Simulation summary

[DFT-PBEsol] Rb2TcCl2I4 (space group C2/m): density of states within about 0.2 eV of the Fermi energy = 1.271 states/eV per atom